Computed values

Calculations on Ti$_2$MoIn (space group Fm$\bar{3}$m) with r²SCAN yield a formation energy from the elements of -0.2 eV/atom.
Calculations on PuB$_{12}$ (space group Fm$\bar{3}$m) with r²SCAN yield a formation energy from the elements of -0.3 eV/atom.
With r²SCAN, we obtain for K$_2$Cu$_8$S$_7$ (space group Imm2) a formation energy from the elements of -0.5 eV/atom.
Calculations on Re$_2$FeCoB$_2$ (space group Pmc2$_1$) with r²SCAN yield a formation energy from the elements of -0.2 eV/atom.